Simulation summary

| formula | symmetry | system | theory | remark | (2+/0) defect level above the top of the valence band [eV] |
|---|---|---|---|---|---|
| cubic InAl₃As₄ | P4̄3m, No. 215 | Cl(As), chemically ordered alloy | G0W0@r2SCAN + r2SCAN relaxation energies | not converged with the cell's size; not checked against measurements | 1.27 |